Calculated properties

Crystal; Symmetry; Theory; Near-Fermi-level density of states (DOS, window half-width ≈ 0.2 eV) [states/eV per atom]; Average Fermi velocity [10⁵ m/s]
NbTiGe2; Cmmm, no. 65; DFT-PBE; 0.545; 3.972